At the PBEsol on HSE06 geometries level, Cd on Ga's site next to interstitial Ga in wurtzite GaN in P63mc (charge +1, spin 1/2, about Cs symmetry, nucleus: Ga with 3 N at 1.93 to 2.02 Å, 1 Cd at 2.43 Å and 5 Ga at 2.46 to 2.60 Å, part of the defect and with the most spin) (remark: this charge is never the stable one; the isotropic part lacks core polarization) shows a ⁶⁹Ga isotropic hyperfine coupling of 3610 MHz and a ⁶⁹Ga anisotropic hyperfine parameter b (A∥ = a + 2b) of 46.5 MHz.